Calculated properties

According to B2GP-PLYP-D3(BJ)//ωB97X-D3(BJ), the gas-phase ion-pair formation e⁻ + Mg(SiMe3)2 → Mg(SiMe3)⁺ + SiMe3⁻ + e⁻ (remark: not checked against measurements) has a thermodynamic threshold (T = 0 K) of 7.19 eV. At the B2GP-PLYP-D3(BJ)//ωB97X-D3(BJ) level, the Me-amd⁺ (rearranged) + Mn(OH) + 2 e⁻ dissociative-ionization channel of e⁻ + Mn(OH)(Me-amd) in the gas phase (Me-amd: N,N'-dimethylacetamidinato) (remark: not checked against measurements) shows a thermodynamic threshold (T = 0 K) of 12.07 eV. According to ωB97M-V//ωB97X-D3(BJ), the gas-phase ion-pair formation e⁻ + MeSH → SMe⁺ (rearranged) + H⁻ + e⁻ (parent molecule: methanethiol) (remark: not checked against measurements) has a thermodynamic threshold (T = 0 K) of 10.76 eV. According to CCSD(T)//ωB97X-D3(BJ), the gas-phase dissociative electron attachment e⁻ + MgCp(SiH3) → MgCp + SiH3⁻ (remark: not checked against measurements) has a thermodynamic threshold (T = 0 K) of 1.27 eV. According to r2SCAN-D4//ωB97X-D3(BJ), the gas-phase dissociative electron attachment e⁻ + MgCp(tBu) → MgCp⁻ + tBu (remark: not checked against measurements) has a thermodynamic threshold (T = 0 K) of 1.01 eV. At the CCSD(T)//ωB97X-D3(BJ) level, the gas-phase ion-pair formation e⁻ + HfCp(NH2)2 → Hf(NH2)2⁺ + Cp⁻ + e⁻ (remark: not checked against measurements) shows a thermodynamic threshold (T = 0 K) of 8.86 eV. At the PBE0-D3(BJ)//ωB97X-D3(BJ) level, dissociative electron ionisation of an isolated ScCl2(NiPr2) molecule into ScCl2⁺, neutral NiPr2 and 2 outgoing electrons (remark: not checked against measurements) shows a thermodynamic threshold (T = 0 K) of 11.02 eV. At the r2SCAN-D4//ωB97X-D3(BJ) level, the gas-phase ion-pair formation e⁻ + CoCp(CO)(NCMe) → Co(CO)(NCMe)⁺ + Cp⁻ + e⁻ (NCMe: acetonitrile) (remark: not checked against measurements; a ground state's spin is unsure) shows a thermodynamic threshold (T = 0 K) of 7.33 eV. At the CCSD(T)//ωB97X-D3(BJ) level, the gas-phase ion-pair formation e⁻ + SnH(NMe2) → SnH⁻ + NMe2⁺ (rearranged) + e⁻ (remark: not checked against measurements) shows a thermodynamic threshold (T = 0 K) of 7.35 eV. According to r2SCAN-D4//ωB97X-D3(BJ), the gas-phase dissociative ionization e⁻ + Hf(SiCl3)(NMe2)3 → Hf(SiCl3)(NMe2)2⁺ (rearranged) + NMe2 + 2 e⁻ (remark: not checked against measurements) has a thermodynamic threshold (T = 0 K) of 9.29 eV. At the PBE0-D3(BJ)//ωB97X-D3(BJ) level, the gas-phase dissociative ionization e⁻ + BMe3(OMe2) → BMe2(OMe2)⁺ + CH3 + 2 e⁻ (remark: not checked against measurements) shows a thermodynamic threshold (T = 0 K) of 8.32 eV. At the r2SCAN-D4//ωB97X-D3(BJ) level, the gas-phase dissociative ionization e⁻ + Zr(NHtBu)(OMe)3 → Zr(OMe)3 + NHtBu⁺ (rearranged) + 2 e⁻ (remark: not checked against measurements) shows a thermodynamic threshold (T = 0 K) of 8.81 eV.